Within PET-OMat-S (machine-learned potential), a 2D slab of ordered In0.5Ga0.5Se is found to have a mean in-plane Young's modulus of the sheet of 49.73 N/m.
Within WC, orthorhombic Pt2AgZn (Pmmm) is found to have a density of states within about 0.2 eV of the Fermi level of 0.344 states/eV per atom and a mean Fermi velocity of 7.987 10⁵ m/s.
Within DFT (PBE), In4B3P7 (Cm) (on the lattice of Ga4B3P7) is found to have a mean distance to the nearest neighbour of 2.092 Å and a mean distance from the In site to its 4 nearest neighbours of 2.430 Å.
Within DFT (PBE), Cs3As5O9 (P31m) is found to have a formation energy of -1.5 eV per atom.